According to r2SCAN+U shifted to the HSE06 gap, SrWF6 (space group No. 2) has a calculated offset of the absorption onset above the band gap of 1.19 eV, a threshold energy for direct absorption of 10 per micrometer of 6.54 eV, an absorption coefficient at 589 nm from direct transitions of 0.00 per μm and an ideal solar cell efficiency for a 0.5 μm thick absorber with direct absorption only of 0.6 %.